Computed values

According to HSE06, H_i near the interface between amorphous SiO₂ and β-Ga₂O₃(2̄01) (5.2 Å into the β-Ga2O3 from interface 1, bonded to 1 O at charge +1, bonded to 1 Ga at charge -1) (remark: one site in one model; its depth differs with its charge; this method missed its lab check) has a transition level above valence band of β-Ga2O3 (+1/-1) of 4.05 eV, a transition level below conduction band of β-Ga2O3 (+1/-1) of 0.15 eV, a transition level above valence band of amorphous SiO2 (+1/-1) of 4.87 eV and a transition level below conduction band of amorphous SiO2 (+1/-1) of 2.60 eV. At the HISS level, an O vacancy with added N near the interface of amorphous Al2O3 on β-Ga2O3(-201) (1.1 Å into the amorphous Al2O3 from interface 1) (remark: one site in one model; a metastable level in HSE06; the same calculation in HSE06 missed its lab check) shows a transition level above valence band of β-Ga2O3 (+2/+1) of 2.88 eV and a transition level above valence band of β-Ga2O3 (+1/0) of 2.41 eV.